At the transition-state theory on rev-vdW-DF2//r²SCAN+rVV10 level, HfCl4 adsorbed on a full inhibitor layer of 1,2,4-triazole (bound by triazole + OH* → C2H2N3* + H2O; 4.2 per nm²), less one molecule per cell, on non-crystalline HfO2 with 6.7 surface OH groups per square nanometer (cell footprint 1.19 nm², gas pressure set to 10 Pa) (remark: not checked against measurements; one patch of a glass that a learned potential made; the adsorbed precursor has a lower state, perhaps behind a barrier; with estimated vibrations) shows a log10 of the equilibrium fractional coverage by the intact molecule, ignoring reactions (250 °C) of -1.7.